Computed values

We ran PBEsol on ZrVAl2 (I4/mmm) (remark: without LO-TO splitting) and found that its top optical phonon is 320 cm⁻¹.